Calculated properties

At the r2SCAN+rVV10 level, La5Se6 (No. 12) shows a formation energy of -2.27 eV per atom.